Calculations on Rb2Y2TiSe6 (C2/m) with r²SCAN+rVV10 yield a b-axis hole mass mh,b of 0.34 m0, a hole effective mass along a of 0.50 m0 and an effective mass of holes along c* of 12 m0.